Computed values

Within a collision-limit estimate on ωB97M(2)//PBE0-D3(BJ), the gas-phase reaction Hf(NHiPr)(NMe2)3 → Hf(NMe2)3 + NHiPr (remark: not checked against measurements) is found to have a log10(k∞,max/s⁻¹) at 200 °C of -27.1, a log10(k∞,max/s⁻¹) at 300 °C of -18.8 and a log10(k∞,max/s⁻¹) at 400 °C of -13.0.